Computed values

compound & space group & method & density of states within about 0.2 eV of the Fermi level [states/eV per atom] & mean Fermi velocity [10⁵ m/s] \\
\hline
Pd$_2$HfSr & P4/mmm & HSEsol & 0.493 & 5.246 \\